Simulation summary

DFT-r2SCAN run on PtRh₂La (R-3m) finished: 5d orbital population per Pt atom (occupied states) = 8.9, mean energy of the filled platinum 5d states measured from the Fermi level = -3.31 eV
DFT-r2SCAN run on PtNi₆B₃ (P2₁/m) finished: 3d orbital population per Ni atom (occupied states) = 8.8, mean energy of the filled nickel 3d states measured from the Fermi level = -2.30 eV, 5d orbital population per Pt atom (occupied states) = 8.9, mean energy of the filled platinum 5d states measured from the Fermi level = -3.80 eV, 2p orbital population per B atom (occupied states) = 2.7, mean energy of the filled boron 2p states measured from the Fermi level = -4.83 eV